| Compound | Space group | System | Functional | Volume per atom [Å³/atom] |
|---|---|---|---|---|
| Cs$_2$PbSnI$_6$ (cesium lead tin iodide) | P4/m | (001) in-plane biaxial strain of -3% | PET-OMAD-S (machine-learned potential) | 43.8 |
| Co3PtSi4 | R3 | - | GFN1-xTB (tight binding) | 12.6 |